Relaxed structures from a DFT study of these cases:
- solid Rh(C10H16)(C5Me5) (C10H16 has SMILES CC1=C(C)C(C)C(C)=C1C); molecular crystal
- gaseous Rh(C10H16)(C5Me5) (C10H16 has SMILES CC1=C(C)C(C)C(C)=C1C)

They can include metastable forms, forms that only their symmetry keeps from distorting, and reference structures, such as a clean host or a free molecule. Many lattices were held, and may come from another functional.

The crystal (RhC20H31), relaxed in rev-vdW-DF2 with the lattice free:
{"group": "Pbca", "cell": {"a": 10.516, "b": 14.864, "c": 23.34}, "sites": [["C", "8c", 0.0266, 0.1477, 0.4938], ["C", "8c", 0.045, 0.5854, 0.8238], ["C", "8c", 0.0478, 0.2135, 0.7176], ["C", "8c", 0.0483, 0.7433, 0.8214], ["C", "8c", 0.0517, 0.1162, 0.7155], ["C", "8c", 0.0817, 0.0104, 0.3349], ["C", "8c", 0.0844, 0.661, 0.333], ["C", "8c", 0.104, 0.6646, 0.8479], ["C", "8c", 0.1291, 0.1496, 0.5382], ["C", "8c", 0.1299, 0.7398, 0.1355], ["C", "8c", 0.1329, 0.2282, 0.2531], ["C", "8c", 0.1366, 0.0576, 0.7509], ["C", "8c", 0.1386, 0.5471, 0.6385], ["C", "8c", 0.1609, 0.1741, 0.0428], ["C", "8c", 0.1811, 0.562, 0.4957], ["C", "8c", 0.1884, 0.231, 0.5599], ["C", "8c", 0.2131, 0.6649, 0.8891], ["C", "8c", 0.217, 0.702, 0.6011], ["C", "8c", 0.2227, 0.072, 0.545], ["C", "8c", 0.2228, 0.6045, 0.6019], ["H", "8c", 0.0002, 0.5559, 0.1702], ["H", "8c", 0.003, 0.6154, 0.3267], ["H", "8c", 0.0323, 0.5866, 0.002], ["H", "8c", 0.0343, 0.7364, 0.1157], ["H", "8c", 0.0374, 0.7063, 0.0033], ["H", "8c", 0.0479, 0.5315, 0.6163], ["H", "8c", 0.0646, 0.1675, 0.0248], ["H", "8c", 0.067, 0.1469, 0.4499], ["H", "8c", 0.0931, 0.2151, 0.2961], ["H", "8c", 0.0936, 0.0422, 0.793], ["H", "8c", 0.1084, 0.5107, 0.5053], ["H", "8c", 0.115, 0.5799, 0.6794], ["H", "8c", 0.1178, 0.734, 0.6793], ["H", "8c", 0.1181, 0.0193, 0.3788], ["H", "8c", 0.1184, 0.6517, 0.3772], ["H", "8c", 0.1324, 0.6268, 0.4884], ["H", "8c", 0.1484, 0.1623, 0.2325], ["H", "8c", 0.1555, 0.507, 0.2295], ["H", "8c", 0.1567, 0.0337, 0.3052], ["H", "8c", 0.161, 0.6379, 0.3041], ["H", "8c", 0.1661, 0.6703, 0.1387], ["H", "8c", 0.1683, 0.1276, 0.0794], ["H", "8c", 0.1712, 0.0077, 0.5511], ["H", "8c", 0.1845, 0.0179, 0.1486], ["H", "8c", 0.1947, 0.1607, 0.8664], ["H", "8c", 0.2082, 0.6071, 0.9186], ["H", "8c", 0.2147, 0.7266, 0.9153], ["H", "8c", 0.2267, 0.2402, 0.7593], ["H", "8c", 0.2284, 0.5423, 0.4554], ["H", "8c", 0.2285, 0.1506, 0.0098], ["H", "8c", 0.2289, 0.0903, 0.7592], ["Rh", "8c", 0.1001, 0.1637, 0.6289]]}

A free molecule (20 C, 31 H and 1 Rh atoms), relaxed in rev-vdW-DF2:
52
pbc="F F F"
H 4.033 1.297 1.872
H 4.153 -0.055 0.711
H 3.911 -0.379 2.451
H 2.387 -2.578 2.086
H 0.797 -2.982 1.395
H 0.91 -1.893 2.797
H 2.789 2.982 0.167
H 1.235 3.076 -0.695
H 1.269 3.074 1.083
H 2.708 -2.645 -1.463
H 1.255 -2.128 -2.353
H 1.097 -3.12 -0.885
H 2.958 0.813 -2.656
H 1.448 1.745 -2.564
H 1.413 0.052 -3.105
H -3.337 -2.342 -1.814
H -1.811 -2.982 -1.173
H -1.804 -1.97 -2.631
H -3.086 1.139 -3.016
H -1.651 0.151 -3.363
H -1.463 1.835 -2.836
H -3.311 -2.215 1.777
H -1.72 -1.9 2.505
H -1.853 -2.959 1.086
H -2.916 3.241 -0.106
H -1.407 3.209 -1.043
H -1.348 3.239 0.731
H -3.135 1.192 2.797
H -1.541 1.959 2.628
H -1.662 0.286 3.205
H 1.625 0.685 2.325
C 3.643 0.297 1.623
C 1.388 -2.167 1.842
C 1.736 2.641 0.183
C 1.665 -2.297 -1.345
C 1.885 0.749 -2.396
C -2.272 -2.101 -1.643
C -2.054 0.919 -2.686
C -2.244 -2.04 1.548
C -1.892 2.828 -0.132
C -2.086 1.012 2.496
C 2.119 0.33 1.4
C 1.494 -0.98 0.936
C 1.647 1.146 0.202
C 1.604 -1.059 -0.508
C 1.703 0.307 -0.979
C -2.116 -0.879 -0.794
C -2.018 0.469 -1.259
C -2.076 -0.854 0.651
C -1.918 1.332 -0.103
C -1.995 0.519 1.086
Rh -0.158 0 -0.033

A free molecule (20 C, 31 H and 1 Rh atoms), relaxed in rev-vdW-DF2:
52
pbc="F F F"
H 3.829 -0.745 -2.498
H 4.127 -0.17 -0.833
H 3.965 0.998 -2.176
H 2.775 2.918 -0.696
H 1.253 3.14 0.199
H 1.223 2.881 -1.56
H 2.318 -2.864 -1.768
H 0.754 -3.155 -0.971
H 0.817 -2.282 -2.519
H 3.043 1.193 2.405
H 1.522 0.497 3.015
H 1.521 2.094 2.234
H 2.765 -2.399 1.752
H 1.145 -2.964 1.29
H 1.329 -1.768 2.593
H -1.799 -2.47 -1.876
H -3.358 -2.587 -1.031
H -1.87 -3.138 -0.231
H -3.256 0.435 -2.879
H -1.777 -0.524 -3.103
H -1.675 1.242 -2.971
H -1.701 -1.238 3.117
H -1.723 -2.588 1.964
H -3.245 -1.824 2.464
H -1.431 2.95 -1.477
H -1.368 3.362 0.248
H -2.938 3.176 -0.562
H -2.971 1.848 2.762
H -1.373 2.494 2.335
H -1.5 0.995 3.277
H 1.545 0.333 -2.454
C 3.586 0.046 -1.77
C 1.723 2.58 -0.625
C 1.328 -2.417 -1.551
C 1.962 1.086 2.196
C 1.716 -2.079 1.611
C -2.285 -2.364 -0.894
C -2.193 0.352 -2.583
C -2.189 -1.621 2.208
C -1.911 2.771 -0.504
C -1.95 1.563 2.449
C 2.071 0.115 -1.504
C 1.638 1.099 -0.423
C 1.463 -1.111 -0.832
C 1.735 0.442 0.866
C 1.623 -0.978 0.603
C -2.09 -0.991 -0.33
C -2.042 0.232 -1.099
C -2.076 -0.652 1.074
C -1.928 1.315 -0.159
C -1.967 0.769 1.181
Rh -0.157 0.003 0.037

A free molecule (20 C, 31 H and 1 Rh atoms), relaxed in rev-vdW-DF2:
52
pbc="F F F"
H 3.971 -2.036 1.222
H 4.164 -0.629 0.138
H 3.994 -2.273 -0.54
H 2.613 -1.515 -2.746
H 1.05 -0.752 -3.122
H 1.099 -2.341 -2.321
H 2.537 -0.727 3.114
H 0.969 0.104 3.235
H 1.032 -1.64 2.885
H 2.858 1.997 -2.086
H 1.35 2.754 -1.516
H 1.3 1.51 -2.787
H 2.811 2.487 1.555
H 1.234 2.198 2.321
H 1.321 3.061 0.767
H -3.117 0.543 -3.06
H -1.561 -0.284 -3.273
H -1.602 1.466 -2.967
H -3.239 3.043 -0.451
H -1.693 3.039 -1.327
H -1.716 3.276 0.433
H -3.092 -2.652 -1.577
H -1.626 -3.184 -0.722
H -1.49 -2.331 -2.273
H -3.192 1.322 2.728
H -1.671 2.193 2.432
H -1.644 0.586 3.191
H -3.14 -2.151 2.143
H -1.555 -1.652 2.77
H -1.654 -2.885 1.496
H 1.631 -2.384 0.342
C 3.653 -1.598 0.262
C 1.585 -1.352 -2.369
C 1.519 -0.672 2.682
C 1.795 1.803 -1.849
C 1.754 2.234 1.351
C -2.072 0.506 -2.703
C -2.183 2.72 -0.394
C -2.052 -2.371 -1.328
C -2.138 1.196 2.42
C -2.093 -1.942 1.855
C 2.126 -1.402 0.216
C 1.59 -0.695 -1.024
C 1.561 -0.394 1.211
C 1.664 0.737 -0.809
C 1.646 0.93 0.628
C -2.007 0.248 -1.23
C -2.072 1.241 -0.194
C -2.003 -1.062 -0.603
C -2.037 0.558 1.069
C -2.021 -0.872 0.812
Rh -0.159 0.044 -0.008
